Calculated properties

polar orthorhombic hafnium oxide [Pca2₁], Zr-Si pair (Zr_Hf–Si_Hf), charge -1, spin 1/2, about C1 symmetry, nucleus: O with 1 Si at 1.68 Å and 2 Hf at 2.17 to 2.22 Å, 1.68 Å from the atom with the most spin; HSE (remark: the electron may be partly the host's own; the sign means little, as η is near 1); ¹⁷O quadrupolar coupling constant CQ: 3.26 MHz; ηQ: 0.98